RPBE ΔSCF on r²SCAN+rVV10 geometries predicts that a Cl atom (in Cl3Zr; bonded to Zr; accepting an H bond from N; one of 3 alike) of the adsorbed product of the step N-H* + ZrCl4 → N-ZrCl3* + HCl on TiN(111), with a full layer of NH in the places of the next N (coverage 1.08 per nm²) (remark: its lab check passed, but had no case like this; an idealized termination; the product may have lower forms) has a core-level Cl 2p3/2 binding energy (from the Fermi level, calibrated to one measured line) of 198.43 eV.

HSE06 ΔSCF on r²SCAN+rVV10 geometries predicts that a Cl atom (bonded to Nb; Cl-Nb 2.31 Å) of intact adsorbed NbCl5 on amorphous HfO<sub>2</sub> with a surface OH density of 6.7 nm⁻² (coverage 0.84 per nm²) (remark: its lab check passed, but had no case like this; one small patch, and a learned potential made the glass; a bond of the surface opens) has a core-level Cl 2p3/2 binding energy (from the vacuum level of the adsorbate-free surface, calibrated to one measured line) of 203.68 eV.

HSE06 ΔSCF on r²SCAN+rVV10 geometries gives a Cl atom (bonded to Mo; accepting 2 H bonds from O; one of 5 alike) of intact adsorbed MoCl5 on amorphous SiO<sub>2</sub> with a surface OH density of 4.1 nm⁻² (coverage 0.69 per nm²) (remark: its lab check passed, but had no case like this; one small patch, and a learned potential made the glass; the surface is metastable, as it has a lower form) a core-level Cl 2p3/2 binding energy (from the vacuum level of the adsorbate-free surface, calibrated to one measured line) of 204.94 eV.

r²SCAN ΔSCF on r²SCAN+rVV10 geometries predicts that a Cl atom (in Cl2Hf; bonded to Hf, and to Zr of the surface) of the adsorbed product of the step O-H* + O-HfCl3* → (O)2HfCl2* + HCl (earlier: HfCl4 binds at O-H and loses Cl as HCl) on hydroxylated m-ZrO<sub>2</sub>(-111) at a bridging OH coverage of 4.5 nm⁻² (coverage 0.75 per nm²) (remark: its lab check passed, but had no case like this; the product may have lower forms) has a core-level Cl 2p3/2 binding energy (from the vacuum level of the adsorbate-free surface, calibrated to one measured line) of 203.21 eV.

PBEsol ΔSCF on r²SCAN+rVV10 geometries gives a Cl atom (in Cl3Ta; bonded to Ta; accepting an H bond from N; Cl-Ta 2.39 Å; one of 2 alike) of the adsorbed product of the step N-TaCl4* + H → N-TaCl3* + HCl (earlier: TaCl5 binds at N-H and loses Cl as HCl) on θ-TaN(0001), with a full layer of NH in the places of the next N (coverage 1.12 per nm²) (remark: its lab check passed, but had no case like this; an idealized termination; the program warned about the relaxation's electronic state; the slab is probably too thin, so it may be 0.4 eV off; the product may have lower forms) a core-level Cl 2p3/2 binding energy (from the Fermi level, calibrated to one measured line) of 198.07 eV.

RPBE ΔSCF on r²SCAN+rVV10 geometries predicts that a Cl atom (in Cl2Nb; bonded to Nb, and to W of the surface; one of 2 alike) of reacted NbCl5 (split into Cl2Nb (on W) and 3 × Cl (on W)) on bare W(110) surface (coverage 0.88 per nm²) (remark: its lab check passed, but had no case like this; other products may be lower) has a core-level Cl 2p3/2 binding energy (from the Fermi level, calibrated to one measured line) of 199.11 eV.

r²SCAN ΔSCF on r²SCAN+rVV10 geometries gives a Cl atom (in Cl3Si; bonded to Si, and to Rh of the surface; one of 2 alike) of the adsorbed product of the step SiCl4 → SiCl3* + Cl* on bare Rh(111) (coverage 1.01 per nm²) (remark: its lab check passed, but had no case like this; the product may have lower forms) a core-level Cl 2p3/2 binding energy (from the Fermi level, calibrated to one measured line) of 199.07 eV.

RPBE ΔSCF on r²SCAN+rVV10 geometries gives a Cl atom (bonded to Ta; Cl-Ta 2.37 Å) of intact adsorbed TaCl5 on bare Al(111) surface (coverage 0.91 per nm²) (remark: its lab check passed, but had no case like this; a charge-transfer final state, so the main line may lie higher) a core-level Cl 2p3/2 binding energy (from the Fermi level, calibrated to one measured line) of 197.50 eV.

RPBE ΔSCF on r²SCAN+rVV10 geometries gives a Cl atom (bonded to Mo) of intact adsorbed MoOCl4 on (111)-oriented CoSi<sub>2</sub> with a bare surface ending in the atomic planes Si, Co, Si (coverage 0.91 per nm²) (remark: its lab check passed, but had no case like this; partly dissociated, with a bond stretched by over 18%; at best metastable, as a reacted form is lower; a charge-transfer final state, so the main line may lie higher) a core-level Cl 2p3/2 binding energy (from the Fermi level, calibrated to one measured line) of 197.67 eV.

HSE06 ΔSCF on r²SCAN+rVV10 geometries gives a Cl atom (in Cl3Si; bonded to Si, and to Al of the surface; Cl-Si 2.14 Å, Cl-surface Al 2.42 Å) of the adsorbed product of the step Si2Cl6 → SiCl3* + SiCl3* (SiCl3 = trichlorosilyl) on bare AlN(10-10) (coverage 1.08 per nm²) (remark: its lab check passed, but had no case like this; the product may have lower forms) a core-level Cl 2p3/2 binding energy (from the vacuum level of the adsorbate-free surface, calibrated to one measured line) of 205.74 eV.

PBEsol ΔSCF on r²SCAN+rVV10 geometries predicts that a Cl atom (bonded to Hf, and to Zn of the surface; one of 4 alike) of intact adsorbed HfCl4 on bare wurtzite ZnO(10-10) surface (coverage 0.75 per nm²) (remark: its lab check passed, but had no case like this) has a core-level Cl 2p3/2 binding energy (from the vacuum level of the adsorbate-free surface, calibrated to one measured line) of 204.30 eV.

r²SCAN ΔSCF on r²SCAN+rVV10 geometries predicts that a Cl atom (in CH3AlCl; bonded to Al; accepting an H bond from O) of the adsorbed product of the step O-H* + AlMe2Cl → O-AlMeCl* + CH4 on amorphous Ta2O5 with 4.7 OH per nm² (coverage 0.79 per nm²) (remark: its lab check passed, but had no case like this; one small patch, and a learned potential made the glass; the surface is metastable, as it has a lower form; the product may have lower forms) has a core-level Cl 2p3/2 binding energy (from the vacuum level of the adsorbate-free surface, calibrated to one measured line) of 203.07 eV.